LuAu (Cmcm)
functional: r2SCAN
theoretical density: 13.90 g/cm^3
cohesive energy E_c: 4.81 eV per atom
density of states at the Fermi level: 0.677 per eV per atom

γ-Ag10Te4Br3
functional: r2SCAN
theoretical density: 7.19 g/cm^3
energy above the convex hull of competing phases: -3 meV per atom
cohesive energy E_c: 2.69 eV per atom